Na$_2$Au$_2$Si (space group C2/c) / r2SCAN / electric field gradient V$_{zz}$ at Au 35.0 ×10²¹ V/m² / quadrupole asymmetry parameter for gold 0.29
Cs3AuGe4 (space group Pmmn) / r2SCAN / electric field gradient V$_{zz}$ at Au -46.4 ×10²¹ V/m² / quadrupole asymmetry parameter for gold 0.09 / size of the Au NMR quadrupolar coupling C$_Q$ 614 MHz / highest Au NQR frequency 307 MHz
Sc4Co3Ir (space group Pmmm) / r2SCAN / electric field gradient V$_{zz}$ at Ir -7.19 ×10²¹ V/m² / quadrupole asymmetry parameter for iridium 0.20 / size of the Ir NMR quadrupolar coupling C$_Q$ 142 MHz / highest Ir NQR frequency 71.4 MHz
ThOs2 (space group Fd-3m) / r2SCAN / electric field gradient V$_{zz}$ at Os -26.7 ×10²¹ V/m² / quadrupole asymmetry parameter for osmium 0.00 / size of the Os NMR quadrupolar coupling C$_Q$ 556 MHz / highest Os NQR frequency 278 MHz